Computed values

Formula & Theory & Remark & Spin moment at the Rh site [Bohr magnetons] \\
\hline
B2 HoRh & OFR2 & 4f moments left out & 0.00 \\